Computed values

Q: What does MS0 give for Ru3Co2Ni (P3m1)?
A: The net moment is 0.75 μB per atom.

Q: What does LDA give for HfTaMn2 (P4/mmm)?
A: The net moment is 0.00 μB per atom.

Q: What does PBEsol give for Mn2Cu5Ni5 (Pmc21) (2 + 2 superlattice)?
A: The net moment is 0.71 μB per atom.

Task: estimate the PBEsol result for Eu2Zn4Si3Ge (Amm2).
Answer: net moment 1.38 μB per atom